Computed values

rev-vdW-DF2 run on P-stacked heterobilayer of GaSe-structured AlS over PtS2 with the AbC BccB stacking sequence, stacking listed bottom to top, anions in uppercase, layers strained to a common in-plane lattice constant (remark: not checked against measurements) finished: valence-band maximum (VBM) vs. vacuum above the slab = -6.128 eV, EC − E_vac,top = -4.653 eV